Simulation summary

The (0001) surface of YZnAl (P63/mmc) (ending in ZnAl over Y and, on the other side, ending in Y over ZnAl) was studied in r2SCAN meta-GGA, where its mean surface energy equals 1.34 J/m² and its mean tensile surface stress averaged over directions equals 0.4 N/m.
Within r2SCAN meta-GGA, the (10-11) surface of CaLa2C (P-3m1) (ending in Ca over La and, on the other side, ending in La over C) is found to have a mean surface energy of 0.67 J/m² and a mean tensile surface stress averaged over directions of 0.7 N/m.
A (101̄1) slab of Hf₂GaC (R3̄m) (Ga-terminated, with Hf beneath and, on the other side, Hf-terminated, with C beneath) was studied in r2SCAN meta-GGA, where its mean surface energy equals 2.36 J/m² and its mean tensile surface stress averaged over directions equals 0.9 N/m.
Within r2SCAN meta-GGA, a (110) slab of SrRuO₃ (Cm) (Sr-terminated, with O and 2 O beneath and, on the other side, Sr-terminated, with O and Sr beneath) is found to have a mean surface energy of 0.84 J/m² and a mean tensile surface stress averaged over directions of -0.2 N/m.
The (10-10) surface of TaNbC (P3m1) (ending in Nb over C and, on the other side, ending in Ta over C) was studied in r2SCAN meta-GGA, where its mean surface energy equals 3.60 J/m² and its mean tensile surface stress averaged over directions equals 2.3 N/m.
Within r2SCAN meta-GGA, the (100) surface of gamma-Au5Zn8 (I-43m) (ending in half a plane of Zn over 2 Zn and 4 Au and, on the other side, ending in half a plane of Zn over Au) is found to have a mean surface energy of 0.96 J/m² and a mean tensile surface stress averaged over directions of 0.0 N/m.
A (011̄2) slab of ZnMn₄O₈ (R3̄m) (O-terminated, with Mn₂O₂ beneath and, on the other side, terminated by 2 O, with ZnMn₂ beneath) was studied in r2SCAN meta-GGA, where its mean surface energy equals 0.73 J/m² and its mean tensile surface stress averaged over directions equals 2.8 N/m.
Within r2SCAN meta-GGA, the (001) surface of Sr2Au3Ga4Si (P-4m2) (ending in Sr over Ga and, on the other side, ending in Au over 2 Ga) is found to have a mean surface energy of 1.10 J/m² and a mean tensile surface stress averaged over directions of 0.3 N/m.
Within r2SCAN meta-GGA, a (0001) slab of YPt₂Sn (P6₃/mmc) (terminated by a half layer of Pt, with Sn beneath and, on the other side, terminated by a half layer of Pt, with Y beneath) is found to have a mean surface energy of 1.38 J/m² and a mean tensile surface stress averaged over directions of 1.2 N/m.
A (011) slab of TiCo₂B₄ (Immm) (Co-terminated, with B beneath and, on the other side, Ti-terminated, with Co beneath) was studied in r2SCAN meta-GGA, where its mean surface energy equals 3.73 J/m² and its mean tensile surface stress averaged over directions equals 1.3 N/m.
A (101) slab of Y₄HfN₅ (I4) (terminated by a half layer of N, with Y and N beneath and, on the other side, terminated by a half layer of N, with Y, N, Y and N beneath) was studied in r2SCAN meta-GGA, where its mean surface energy equals 2.00 J/m² and its mean tensile surface stress averaged over directions equals 0.3 N/m.
Within r2SCAN meta-GGA, a (111) slab of FeBe₅ (F4̄3m) (terminated by 3 Be, with Fe beneath and, on the other side, Be-terminated, with Be and Fe beneath) is found to have a mean surface energy of 2.05 J/m² and a mean tensile surface stress averaged over directions of 1.1 N/m.
A (210) slab of PdAsSe (P2₁3) (As-terminated, with a half layer of Pd, Se, Se and Se beneath and, on the other side, Se-terminated, with a half layer of Pd and As beneath) was studied in r2SCAN meta-GGA, where its mean surface energy equals 0.72 J/m² and its mean tensile surface stress averaged over directions equals 1.3 N/m.
Within r2SCAN meta-GGA, a (110) slab of C15 GdFe₂ (Fd3̄m) (GdFe-terminated, with Fe beneath and, on the other side, Fe-terminated, with GdFe beneath) is found to have a mean surface energy of 1.61 J/m² and a mean tensile surface stress averaged over directions of 0.8 N/m.
Within r2SCAN meta-GGA, a (001) slab of Mo₂CoB₂ (Immm) (Mo-terminated, with Mo beneath and, on the other side, CoB₂-terminated, with Mo beneath) is found to have a mean surface energy of 3.75 J/m² and a mean tensile surface stress averaged over directions of 3.5 N/m.
Within r2SCAN meta-GGA, a (001) slab of NiPt₃ (Cmmm) (NiPt-terminated, with 2 Pt beneath and, on the other side, terminated by 2 Pt, with NiPt beneath) is found to have a mean surface energy of 2.18 J/m² and a mean tensile surface stress averaged over directions of 2.0 N/m.
A (100) slab of Ge₂TeSe (Pm) (Ge-terminated, with Se beneath and, on the other side, Te-terminated, with Ge beneath) was studied in r2SCAN+rVV10, where its mean surface energy equals 0.56 J/m² and its mean tensile surface stress averaged over directions equals 0.5 N/m.
Within r2SCAN meta-GGA, a (101) slab of BaNiCuAs₂ (I4̄m2) (As-terminated, with Cu beneath and, on the other side, As-terminated, with Ni beneath) is found to have a mean surface energy of 0.72 J/m² and a mean tensile surface stress averaged over directions of 1.1 N/m.
A (001) slab of Ca₃Al₂P₄ (C2/c) (terminated by a half layer of Ca, with Al beneath) was studied in r2SCAN meta-GGA, where its mean surface energy equals 0.79 J/m², its filled surface states above valence top equals 0.21 eV and its mean tensile surface stress averaged over directions equals 0.0 N/m.
A (100) slab of BaHf₂O₅ (C2/m) (O-terminated, with BaO beneath and, on the other side, O-terminated, with HfO beneath) was studied in r2SCAN meta-GGA, where its mean surface energy equals 1.04 J/m², its filled surface states above valence top equals 0.22 eV, its empty surface states below conduction bottom equals 0.38 eV and its mean tensile surface stress averaged over directions equals 1.8 N/m.
A (110) slab of AgGaTeS (I2₁2₁2₁) (AgGaTe₂-terminated, with S beneath and, on the other side, S-terminated, with AgGa beneath) was studied in r2SCAN+rVV10, where its mean surface energy equals 0.45 J/m² and its mean tensile surface stress averaged over directions equals 0.6 N/m.
The (001) surface of Ta4WMn (P4/mmm) (ending in Ta over Mn and, on the other side, ending in Ta over W) was studied in r2SCAN meta-GGA, where its mean surface energy equals 3.16 J/m² and its mean tensile surface stress averaged over directions equals 3.1 N/m.
A (111) slab of ScCu₄In (F4̄3m) (terminated by 3 Cu, with In beneath and, on the other side, Sc-terminated, with Cu beneath) was studied in r2SCAN meta-GGA, where its mean surface energy equals 1.76 J/m² and its mean tensile surface stress averaged over directions equals 0.5 N/m.
A (110) slab of ZrTi₇N₈ (Fm3̄m) (Ti₄N₄-terminated, with ZrTi₃N₄ beneath and, on the other side, ZrTi₃N₄-terminated, with Ti₄N₄ beneath) was studied in r2SCAN meta-GGA, where its mean surface energy equals 2.89 J/m² and its mean tensile surface stress averaged over directions equals 1.1 N/m.